First-principles data

Task: estimate the HSEsol result for Ga2Al2PSbAs2 in Pm.
Answer: energy relative to the composition-weighted average of Ga₂Al₂PAs₃ and Ga₂Al₂PSb₃ in their Pmm2 forms 18.33 meV/atom